Computed values

1. TlCu6S4 in I4/mmm: r²SCAN, for the best-conducting or the mean polarisation Epl of the lowest plasmon mode (best-conducting or average polarization) 19.29 eV